DFT results

Me3Al adsorbed on Si(100)-(2×1) terminated by one F on each dimer atom (coverage 0.85 per nm², reacted: split into AlC2H6F (with F from the surface, on F) and CH3 (on Si), 1 Al-C bond opened) was studied in RPBE-D3//r2SCAN+rVV10 (remark: not checked against measurements; counts from the monomer, though the vapour can be largely dimers; other products may be lower), where its reactive adsorption energy from the gas (negative if exothermic) equals -1.79 eV.

atomic F adsorbed on hydroxylated α-Al2O3(0001), with 15.3 bridging OH per nm² (coverage 0.73 per nm², reacted: HF (with H from the surface, unbound)) was studied in ωB97M-V//r2SCAN+rVV10 (remark: not checked against measurements; other products may be lower), where its reactive adsorption energy from the gas (negative if exothermic) equals -1.49 eV.

Within HSE06-D3//r2SCAN+rVV10, atomic Cl adsorbed on amorphous SiO2 with 4.1 Si-CH3 per nm² (coverage 0.69 per nm², reacted: on 1 Si, CH3 came loose from the slab, and in the surface 1 Si-C bond opened) (remark: not checked against measurements; one small patch, and a learned potential made the glass; other products may be lower) is found to have a reactive adsorption energy from the gas (negative if exothermic) of -1.15 eV.

TiCl₄ adsorbate on the clean (0001) surface of titanium (coverage 0.84 per nm², reacted: split into TiCl3 (on Ti) and Cl (on Ti), 1 Ti-Cl bond opened) was studied in r2SCAN+rVV10 (remark: this method missed its lab check; the slab's magnetism is unchecked; the slab's magnetism is probably much exaggerated; other products may be lower), where its reactive adsorption energy from the gas (negative if exothermic) equals -5.59 eV.

SiH₃(NiPr₂)/rutile SnO₂(110), hydroxylated (terminal OH: 4.7 nm⁻², bridging OH: 4.7 nm⁻²) (coverage 0.78 per nm², reacted: split into SiC6H16N (on O) and H (on O), 1 Si-H bond opened) was studied in rev-vdW-DF2//r2SCAN+rVV10 (remark: not checked against measurements; electrons probably enter the slab's conduction band, so it's sensitive to the cell and method; depends on the slab's thickness; other products may be lower), where its reactive adsorption energy from the gas (negative if exothermic) equals -1.64 eV.

Within rev-vdW-DF2, Br₂ on clean NiAl(110) (coverage 1.08 per nm², reacted: split into 2 × Br (on Al and Ni), 1 Br-Br bond opened) (remark: the same calculation in r2SCAN+rVV10 missed its lab check) is found to have a reactive adsorption energy from the gas (negative if exothermic) of -3.49 eV.

Within r2SCAN+rVV10, HCHO adsorbate on the clean (111) surface of iridium (coverage 0.98 per nm², reacted: split into CHO (on Ir) and H (on Ir), 1 C-H bond opened) (remark: this method missed its lab check; other products may be lower) is found to have a reactive adsorption energy from the gas (negative if exothermic) of -1.77 eV.

Within rev-vdW-DF2, SiCl₄ over Pt(111) partly covered by a (2×2) O adlayer of one-quarter monolayer in fcc threefold hollows (coverage 0.94 per nm², reacted: split into SiCl3 (on O and Pt) and Cl (on Pt), 1 Si-Cl bond opened) (remark: not checked against measurements; other products may be lower) is found to have a reactive adsorption energy from the gas (negative if exothermic) of -1.52 eV.